Calculated properties

InB₃P₂Sb₂ (P3m1) by r2SCAN -> DOS near EF (about ±0.2 eV) 0.119 states/eV per atom
ordered LiBa₀.₅Sr₀.₅Sb (P3̄m1) by PET-OMAD-S+D3(BJ) (machine-learned potential) -> elastic stiffness coefficient c44 34.54 GPa, isotropic Poisson ratio (VRH) 0.178, longitudinal acoustic velocity (polycrystalline average) 3.783 km s⁻¹, polycrystalline shear wave velocity 2.368 km s⁻¹, elastic-constant Debye temperature TD 259.0 K
ordered In₀.₅Al₀.₅Sb (R3m), uniaxial [112̄0] strain of +1.6%, laterally clamped by PBEsol -> computed band-gap energy 0.22 eV
rutile germanium dioxide (P4₂/mnm), uniaxial [110] strain of +2.4%, laterally clamped by HSE06 -> computed minimum direct energy gap 3.423 eV; vs observed: unstrained GeO2 (rutile, P42/mnm): band gap = 4.68 eV